First-principles data

Calculations on GaBi2AlO6 [R3] with PBEsol (remark: doubtful: the cell and its end members may not have kept one structure) yield an energy of mixing ΔE$_{mix}$ (reference states: Bi$_{3}$AlO$_{6}$ and Ga$_{3}$AlO$_{6}$, both in space group R3) of -65.73 meV atom⁻¹.